compound	space group	system	theory	remark	result
Ir(111), with a quarter layer of O in fcc hollows (2×2)	-	C atom (bonded to 3 H and C; 1.8 Å above the adsorbate-free surface's top heavy atom) of intact adsorbed C2H6, coverage 0.98 per nm²	RPBE ΔSCF on r2SCAN+rVV10 geometries	-	core-level C 1s binding energy (from the Fermi level, calibrated to one measured line) 283.56 eV
[MoO4]²⁻ + H2O2 ⇌ [MoO3(O2)]²⁻ + H2O in water	-	ligand, in any protonation state: peroxide	ωB97M-V/SMD//B3LYP-D4 with no outer waters	not checked against measurements, and ωB97M-V/SMD's mean absolute error on binding constants is 8.1 log units	log10 of the equilibrium constant at 25 °C 2.1; standard Gibbs energy of reaction at 25 °C -12.3 kJ/mol
the gas-phase dissociative electron attachment e⁻ + P(O)H → PH + O⁻	-	-	PBE0-D3(BJ)//ωB97X-D3(BJ)	not checked against measurements	thermochemical threshold energy at 0 K 4.21 eV
amorphous InGaZnO4 quenched at 3 K/ps	-	In atom (bonded to 5 O; to 6 O without the defect; 2.54 Å from the defect) at interstitial H (charge +1; as a hydroxyl; nearest metals Ga at 2.3 Å, In at 2.5 Å, In at 2.8 Å, In at 3.1 Å and Zn at 3.2 Å)	HSE06 on r2SCAN geometries	such values missed their lab check, which had only other elements; a learned potential made the glass	quadrupole coupling C_Q of ¹¹⁵In -136 MHz
freestanding Hf0.5Zr0.5O2 membrane with (-101) faces and 8 cation layers, derived from the monoclinic P21/c polymorph	-	ordering: alternating Hf/Zr planes, surface substitution: O → NH, 3 per face per cell, cell area: 35 Å²	r2SCAN+rVV10	not checked against measurements	mean bond length of N bound to 4 cations (inside the film) 2.13 Å; mean Bader charge of N bound to 4 cations (inside the film) -1.68 e
amorphous In-Ga-Zn oxide (In:Ga:Zn = 2:1:1)	-	Zn atom (bonded to 3 O; to 4 O without the defect; 1.71 Å from the defect) at an O vacancy (charge 0; the missing O was bonded to 3 In and 1 Zn; nearest metals Zn at 1.7 Å, In at 1.8 Å, In at 2.2 Å, In at 2.6 Å and Zn at 3.5 Å)	r²SCAN	such values missed their lab check; a learned potential made the glass; the sign means little, as η is near 1	quadrupole coupling C_Q of ⁶⁷Zn 15.8 MHz; field-gradient asymmetry η 1
Zn substituting for one Ta atom at a depth of 4.6 Å in Ta(110)	-	-	rev-vdW-DF2	this method missed its lab check on pure metals	substitution energy (Zn taken from solid Zn, Ta returned to solid Ta) 0.37 eV
gas-phase dissociative ionization e⁻ + SnMe2Br2 → SnMeBr2 + CH3⁺ + 2 e⁻	-	-	ωB97M-V//ωB97X-D3(BJ)	not checked against measurements	thermochemical threshold energy at 0 K 12.60 eV
cuprite (copper(I) oxide)	-	H_i–Na_Cu, charge 0, C1 but nearly Cs symmetry, local vibrational mode: the 3rd highest of 3	r²SCAN	-	harmonic wavenumber 758 cm-1
gas-phase dissociation SiF3(OPh)⁺ → SiF3⁺ + OPh	-	-	ωB97M-V//ωB97X-D3(BJ)	not checked against measurements	dissociation energy at 0 K 4.89 eV
bare TiN(100) slab	-	reaction [C2H3O2]* + MoCl5 → Cl* + [C2H3O2]MoCl4* at a full inhibitor layer of acetic acid (bound by AcOH → C2H3O2* + ½ H2; 5.6 per nm²), in-plane cell area 1.78 nm², pressure of the gas 10 Pa	transition-state theory on optB88-vdW//r2SCAN+rVV10	not checked against measurements; each molecule is taken to wait as the bound ion; from a constrained structure, not a true saddle; its electronic state is in doubt; the adsorbed precursor is ionized, so this holds only at about one per cell; the product can fall back, so it assumes a further step that takes 1 s; with estimated vibrations	log10 of the net rate per site in s⁻¹, ignoring competing reactions (250 °C) -6.3; log10 of the net rate per site in s⁻¹, ignoring competing reactions (400 °C) -6.3; log10 of the net rate per site in s⁻¹, ignoring competing reactions (550 °C) -7.8
bare cubic TaN(100), distorted	-	H2 adsorbed, 1.54 nm² cell	r2SCAN+rVV10	not checked against measurements; a structure isn't fully relaxed; the ideal slab's distortion is peculiar to this cell	molecular adsorption energy (negative if bound) -0.19 eV
NH3 on freestanding 1L-WSe2	-	molecular adsorption, coverage 0.66 nm⁻²	rev-vdW-DF2//r2SCAN+rVV10	not checked against measurements	adsorption energy (negative if bound) -0.15 eV
α-cristobalite SiO2(101) with 4.9 single silanols per nm²	-	reaction O-Hf(NEtMe)3* + H2S → O-Hf(NEtMe)2(SH)* + HNEtMe (co-reactant's ligand exchange; following O-H* + Hf(NEtMe)4 → O-Hf(NEtMe)3* + HNEtMe; the grafted Hf is bonded to one O and one OH of the surface), 1.63 nm² cell	RPBE//r2SCAN+rVV10	r2SCAN+rVV10 missed its lab check on barriers; a lower path may exist; the saddle may be that of another motion	activation barrier (from the adsorbed state) 0.23 eV; transition-state energy (relative to the separated reactants) 0.31 eV; reverse barrier (from the adsorbed products) 0.47 eV; overall barrier (largest rise from any state to a later one, desorption included) 0.50 eV
amorphous 3:1:1 indium-gallium-zinc oxide	-	O atom (of a hydroxyl; neighbours Ga at 2.04 Å (which has 5 O), In at 2.28 Å (5 O), In at 2.34 Å (6 O); H at 0.979 Å; 0.98 Å from the defect) at interstitial H (charge +1; as a hydroxyl; nearest metals Ga at 2.5 Å, Zn at 2.6 Å, In at 2.7 Å, In at 2.9 Å and In at 3.1 Å)	HSE06 ΔSCF on r2SCAN geometries	a learned potential made the glass; without the cell's charged background, about 0.2 eV higher per unit of positive charge	core-level O 1s binding-energy shift (relative to its element's mean in the defect-free film) 2.05 eV
amorphous In-Zn oxide (In:Zn = 1:1)	-	O atom (bonded to 2 In and 2 Zn at 2.06 to 2.27 Å), defect-free, quenched sample 3	LAK on r2SCAN geometries	such values missed their lab check; a learned potential made the glass	quadrupole coupling C_Q of ¹⁷O 1.40 MHz
bare Cu(111) surface	-	reaction EtOH → C2H5O* + H* (by C-H scission; EtOH = ethanol), in-plane cell area 0.88 nm², pressure of the gas 10 Pa	transition-state theory on r2SCAN+rVV10	this method missed its lab check on sticking probabilities; assumes that the H is carried off; with estimated vibrations	log10 of the net rate per site in s⁻¹, ignoring competing reactions (150 °C) -6.0; log10 of the net rate per site in s⁻¹, ignoring competing reactions (250 °C) -4.7; log10 of the net rate per site in s⁻¹, ignoring competing reactions (350 °C) -3.7; log10 of the net rate per site in s⁻¹, ignoring competing reactions (450 °C) -3.0
Ni2Si	Pnma	Co on Si's site	RPBE	-	local magnetic moment of the Co defect atom along the cell's 1.82 μB
Mg-alloyed ZnO in the layered hexagonal phase (layers held flat, 25% Mg on cation sites, ordered in full columns along c)	-	Zn36Mg12O48 supercell, cell shape and volume relaxed to zero stress	r2SCAN+rVV10	-	volume per cation site 22.25 Å³; c/a ratio 1.263
interstitial F in non-crystalline Ga-Zn oxide of metal ratio Ga:Zn = 1:5	-	Fermi level at the conduction band edge, relative to ½F2	HSE06	a learned potential made the glass; not checked against measurements	standard deviation over sites of the formation energy (charge -1) 0.26 eV
single gas-phase pair of neutral Ar and Nb atoms	-	lowest-energy state found, ratio of the interatomic potential to the unscreened nuclear repulsion	scalar-relativistic r2SCAN	not checked against measurements	screening function (0.6 Å apart) 0.0443; screening function (0.7 Å apart) 0.0321; screening function (0.8 Å apart) 0.0233; screening function (0.9 Å apart) 0.0167; screening function (1 Å apart) 0.0121; screening function (1.1 Å apart) 0.00887
GaAs(110) with one OH on each surface Ga atom and one H on each surface As atom	-	Cl atom (in ClMoO2; bonded to Mo) of the adsorbed product of the step O-H* + MoO2Cl2 → O-MoO2Cl* + HCl, surface coverage 0.74 nm⁻²	r2SCAN ΔSCF on r2SCAN+rVV10 geometries	its lab check passed, but had no case like this; the surface is metastable, as it has a lower form; the product may have lower forms; less sure, as electrons probably drifted into a level that the hole pulls down	core-level Cl 2p3/2 binding energy (from the vacuum level of the adsorbate-free surface, calibrated to one measured line) 204.51 eV
monoclinic ZrO2	P21/c	interstitial H, net spin 1 μB at charge 0 and 0 μB at charge -1, in a metastable form at charge 0	HSE06	one charge is never the lowest (negative U); such energies were too low in their lab check	vertical emission energy if radiative (electron capture at charge 0) 0.79 eV; vertical photoionization energy (electron release from charge -1) 4.30 eV
ligand exchange [Co(H2O)6]²⁺ + C2H2O2S²⁻ ⇄ [Co(C2H2O2S)(H2O)4]⁰ + 2 H2O in aqueous medium	-	ligand, in any protonation state: thioglycolate	ωB97M-V/SMD//B3LYP-D4 with no outer waters	this method missed its lab check; the method's mean absolute error on like measurements is 8.1 log units	log10 of the binding constant at 25 °C 21.4; standard Gibbs energy of reaction at 25 °C -122.0 kJ/mol